1. Pd₉Hf₂Y (space group P4/mmm): r2SCAN Hf–Pd nearest-neighbor distance 2.77 angstrom, nearest-neighbour spacing d(Pd–Pd) 2.80 angstrom, Y–Pd nearest-neighbor distance 2.84 angstrom
2. TlKTe (space group Pnma): r²SCAN+rVV10 Tl–Te nearest-neighbor distance 3.21 angstrom, K–Te nearest-neighbor distance 3.57 angstrom
3. Rh₅Sc₆Si (space group Cmmm): r2SCAN Sc–Rh nearest-neighbor distance 2.77 angstrom, Sc–Si nearest-neighbor distance 2.81 angstrom
4. Pt₄NiSc₅ (space group P4/mmm): r2SCAN Sc–Ni nearest-neighbor distance 2.77 angstrom, Sc–Pt nearest-neighbor distance 2.83 angstrom
5. CuLiRbBr₄ (space group P1̄): r²SCAN+U+rVV10 Cu–Br nearest-neighbor distance 2.37 angstrom, Li–Br nearest-neighbor distance 2.56 angstrom, Rb–Br nearest-neighbor distance 3.49 angstrom
6. Mn₃Mo₃Si₂ (space group R32): r2SCAN Mo–Mn nearest-neighbor distance 2.38 angstrom, Mn–Si nearest-neighbor distance 2.63 angstrom
7. RhYSb₂ (space group P4/nmm): r2SCAN Rh–Sb nearest-neighbor distance 2.64 angstrom, nearest-neighbour spacing d(Sb–Sb) 3.09 angstrom, Y–Sb nearest-neighbor distance 3.22 angstrom
8. CoGa2TiO6 (space group R3): r²SCAN+U Ga–O nearest-neighbor distance 1.90 angstrom, Ti–O nearest-neighbor distance 1.91 angstrom, Co–O nearest-neighbor distance 2.02 angstrom
9. KBiMgBr6 (space group P312): r²SCAN+rVV10 Mg–Br nearest-neighbor distance 2.68 angstrom, Bi–Br nearest-neighbor distance 2.87 angstrom, K–Br nearest-neighbor distance 3.22 angstrom
10. VCdCsCl₆ (space group C2): r²SCAN+U+rVV10 V–Cl nearest-neighbor distance 2.39 angstrom, Cd–Cl nearest-neighbor distance 2.61 angstrom, Cs–Cl nearest-neighbor distance 3.41 angstrom
11. CsC₄O₂N₂H₃S (space group C2/m): r2SCAN N–H nearest-neighbor distance 1.03 angstrom, C–H nearest-neighbor distance 1.08 angstrom, C–O nearest-neighbor distance 1.26 angstrom, C–N nearest-neighbor distance 1.35 angstrom, C–S nearest-neighbor distance 1.69 angstrom, Cs–O nearest-neighbor distance 3.12 angstrom
12. BiEuRa₂O₆ (space group R3̄): r2SCAN Bi–O nearest-neighbor distance 2.11 angstrom, Eu–O nearest-neighbor distance 2.28 angstrom, Ra–O nearest-neighbor distance 3.01 angstrom